CrSnF4 (space group I41md, no. 109); r2SCAN+U; calculated density 4.37 g/cm3
BaAgAs (space group P63/mmc, no. 194); HSE; calculated direct band gap 0.69 eV; calculated fundamental gap including spin–orbit effects 0.64 eV
Cu3Mn3Te8 (space group R-3m, no. 166); r²SCAN; minimum Cu–Te interatomic distance 2.54 angstrom; minimum Mn–Te interatomic distance 2.74 angstrom
Ca3In2P4 (space group Pnnm, no. 58); r²SCAN; B/G ratio 1.51; longitudinal sound velocity v_L 5.34 km/s; transverse acoustic velocity 3.17 km/s; mean sound velocity v_m 3.51 km/s; Debye temperature 362 K; minimum lattice thermal conductivity κ_min 0.78 W m⁻¹ K⁻¹
RbP11 (space group P21/m, no. 11); r2SCAN+rVV10; average net Bader charge per Rb atom 0.81 e; average net Bader charge per P atom -0.07 e
Rb3KAg2P2 (space group Pm, no. 6); r2SCAN+rVV10; average electron effective mass 0.41 mₑ
C4H4N2OS (space group P21/c, no. 14); r2SCAN+rVV10; calculated direct band gap 2.55 eV
YCu11Zn (space group C2/m, no. 12); r²SCAN; bandwidth of hyperbolic dispersion 0.00 eV; mean imaginary part of the interband dielectric function from 800 to 2500 nm 53
EuTmCuS3 (space group Cmcm, no. 63); r²SCAN; local magnetic moment on Eu excluding the Tm 4f moments 6.84 μ_B
aragonite-type LaBO3; r²SCAN; B/G ratio 2.18; longitudinal sound velocity v_L 5.86 km/s; transverse acoustic velocity 3.12 km/s; mean sound velocity v_m 3.49 km/s; Debye temperature 449 K; minimum lattice thermal conductivity κ_min 1.3 W m⁻¹ K⁻¹
Ag2ZrTe3 (space group C2/m, no. 12); r2SCAN+rVV10; dE_g/dP -60.0 meV/GPa; calculated band gap volume deformation potential 2.37 eV; calculated volume deformation potential of the minimum direct band gap 1.54 eV; hydrostatic bulk modulus 39.5 GPa
CaAl2Si2 (space group P-3m1); r²SCAN; elastic modulus c11 151 GPa; elastic modulus c12 42.2 GPa; elastic modulus c13 28.9 GPa; elastic modulus c33 109 GPa; elastic modulus c44 41.5 GPa; elastic modulus c14 8.2 GPa
TiAgAl6 (space group P-6m2, no. 187); r²SCAN; average Bader volume of Ti 12.3 Å3; average Bader volume of Ag 21.3 Å3; average Bader volume of Al 16.1 Å3
Ba4MgIn2 (space group R-3m, no. 166); r²SCAN; Ba 5d projected DOS at the Fermi level (states/eV per Ba atom) 0.71; In 5s projected DOS at the Fermi level (states/eV per In atom) 0.022; In 5p projected DOS at the Fermi level (states/eV per In atom) 1.71
Cs2CeUSe6 (space group Fm-3m); r2SCAN+rVV10; convex hull distance ΔE_hull 66 meV atom⁻¹; cohesive energy 4.32 eV/atom; calculated density 5.63 g/cm3; DFT+SOC formation energy -1.524 eV/atom
Sc2Mg2Ni (space group I4/mmm, no. 139); r²SCAN; absorptive part of the interband relative permittivity at 3 eV 12; absorptive part of the interband relative permittivity at 5 eV 5.3